Computed values

Compound	System	Method	Remark	C_Q (e²qQ/h) of ⁷¹Ga [MHz]
a-In–Ga–Zn–O with cation ratio In:Ga:Zn = 1:4:1	Ga atom (bonded to 5 O; to 4 O without the defect; 3.86 Å from the defect) at an O vacancy holding one H (charge -1; as H on metal; the missing O was bonded to 3 Ga; nearest metals Ga at 1.5 Å, Ga at 2.1 Å, Ga at 2.4 Å, Ga at 3.7 Å and Ga at 3.8 Å)	LAK on r2SCAN geometries	such values missed their lab check; a learned potential made the glass; metals trap two of the electrons, and in HSE06 such forms are almost never as stable as charge +1; the sign means little, as η is near 1	-17.0